Calculated properties

When lanthanum at the Σ7 (321)[-111] symmetric tilt grain boundary in body-centered cubic molybdenum (1 solute atom per 0.93 nm²) is calculated with r²SCAN (remark: not checked against measurements), the surface segregation energy from a substitutional site in bulk Mo, solute left at its as-cleaved site (negative if bound) is -4.42 eV.